DFT-r2SCAN predicts that Ga5PAs3Sb in R3m has an energy of formation of -0.39 eV per atom. r2SCAN+D3(BJ) gives a Pt-for-Sb substitution in famatinite-type Cu<sub>3</sub>SbSe<sub>4</sub> (1 in 4) a substitution energy of 0.52 eV. PET-OMat-S (machine-learned potential) predicts that a neutral Ge-site vacancy in tetragonal GeP (32-atom cell, Ge-rich) has a defect formation energy of 1.18 eV. MACE-MPA-0 (machine-learned potential) gives WV<sub>9</sub> in P2<sub>1</sub>/m, no. 11 a shear modulus (Hill average) of 34.84 GPa, a Young's modulus (Hill average) of 98.71 GPa, a Poisson's ratio (Hill average) of 0.416, a longitudinal speed of sound in a polycrystal of 5.575 km/s, a transverse speed of sound in a polycrystal of 2.109 km/s and an elastic Debye temperature of 298.3 K. DFT (LDA) gives an Au-for-Hf substitution in Hf<sub>2</sub>Ge in I4/mcm, no. 140 (1 in 16) (remark: doubtful: it includes the strain energy of another functional's geometry) a substitution energy of 1.83 eV. DFT-r2SCAN predicts that an AlNiRuMg(110) slab in F-43m, no. 216 (4.2 Å film) has a mean distance to the nearest neighbour of 2.522 Å, a distance between the film's outermost nuclei of 3.119 Å and a shortest distance between two atoms of 2.475 Å. DFT (LDA) predicts that C substituting for As in CuGeAsTe in R3m (1 in 7) has a density of states within about 0.4 eV of the Fermi level of 0.312 states/eV per atom. DFT-r2SCAN gives a neutral P-site vacancy (site 2 of 2) in Al<sub>7</sub>P<sub>2</sub>As<sub>3</sub>Sb<sub>2</sub> in R3m, no. 160 (56-atom cell) a mean outward shift of the defect site's first shell of neighbours of -0.323 Å and a largest shift of a host atom of 1.132 Å. DFT-HSE06 predicts that a Hg-for-Tl substitution in NbTlBa<sub>2</sub>O<sub>6</sub> in I4/m, no. 87 (1 in 4) (remark: doubtful: a missing or small moment may come from starting with too little spin, or none) has a theoretical widest gap near the Fermi level of 2.457 eV and a theoretical gap between filled and empty levels of 0.000 eV. DFT-r2SCAN predicts that BiLiSe in P2<sub>1</sub>/m, no. 11 has a lattice constant a of 4.719 Å, a lattice constant b of 4.592 Å, a lattice constant c of 7.595 Å, a density of 5.950 g/cm³, a mean distance to the nearest neighbour of 2.612 Å and a mean distance from Se to its 5 nearest neighbours of 2.611 Å. DFT-PBEsol gives a ZnAgTi<sub>4</sub>(110) slab in P4/mmm, no. 123 (8.3 Å film) a density of states within about 0.2 eV of the Fermi level of 1.602 states/eV per atom. DFT-PBEsol gives a neutral K-on-Cs antisite in Cs2KCdF6 in C2/m (30-atom cell, from the pure elements) a defect formation energy of 0.29 eV. r2SCAN+SOC gives a Ga<sub>2</sub>Ru<sub>2</sub>La<sub>2</sub>C(100) slab in C2/m, no. 12 (12.9 Å film) a density of states within about 0.2 eV of the Fermi level of 0.577 states/eV per atom. DFT-PBEsol predicts that HfZrGe2O8 in P-1 has a hole mass (harmonic mean over directions) of 1.847 m_e and an energy of mixing from ZrGeO4 and HfGeO4 in the P21/c structure of 0.572 meV/atom. DFT (LDA) predicts that a neutral As interstitial in La<sub>4</sub>AsTe<sub>7</sub> in P-4m2, no. 115 (24-atom cell) (remark: doubtful: the cell's symmetry or starting geometry may have kept it from a lower structure) has a density of states within about 0.4 eV of the Fermi level of 0.347 states/eV per atom. r2SCAN+SOC predicts that a neutral Ti vacancy (next to 4 Ni, 6 Si and 2 Ti) in HfTi3Ni3Si5 in Pm (24-atom cell) has a density of states within about 0.4 eV of the Fermi level of 0.579 states/eV per atom.